Computed values

Sc4Co in I41/amd / r2SCAN meta-GGA / mean Bader charge (Sc): 0.85 e / mean Bader charge (Co): -3.10 e
SnBaTe<sub>2</sub>F in #129 / HSE06 hybrid DFT / calculated band gap: 0.0 eV
VCaSb<sub>3</sub> in #57, antimony-121 Mössbauer spectra / r2SCAN+rVV10 / mean isomer shift against InSb: -0.34 mm/s
Nb<sub>3</sub>Ta<sub>2</sub> in #12 / r2SCAN meta-GGA / unscreened plasma energy of free electrons: 6.82 eV / least unscreened plasma energy over polarisations: 6.52 eV / lowest plasmon: 13.66 eV / plasmonic quality −ε1/ε2 at 633 nm: 0.22 / sunlight absorbed by an opaque piece: 31 % / daylight through a 10 nm film: 30 %
CoRb<sub>2</sub>I<sub>4</sub> in #11 / HSE06 hybrid DFT / calculated band gap: 3.4 eV
RbLiPtCl6 in P312 / r2SCAN+rVV10 / energy above hull: 74 meV/atom / cohesive energy: 3.22 eV/atom / density: 3.34 g/cm³ / formation energy with spin-orbit coupling: -1.394 eV/atom
In<sub>5</sub>Ir<sub>2</sub>Zr<sub>4</sub> in #10 / r2SCAN meta-GGA / reflectance (450 nm): 51 % / reflectance (550 nm): 54 % / reflectance (633 nm): 55 % / reflectance (650 nm): 56 %
CaAg2In5 in Immm / r2SCAN meta-GGA / absorption of a small sphere in water (400 to 700 nm): 11 μm²/μm³ / absorption of a small sphere in water (700 to 1350 nm): 2.3 μm²/μm³